First-principles data

WN$_2$ [P6$_4$22], gap: own, wavelength: 1000, thickness: 500; DFT-r2SCAN; calculated height of the onset of absorption above the band gap: 0.25 eV; calculated Kane energy of the transition across the least direct gap: 1.06 eV; refractive index at 1000 nm: 3.02; birefringence at 1000 nm: 0.164
SrZn15S16 [P3m1]; r2SCANh; calculated band gap: 3.22 eV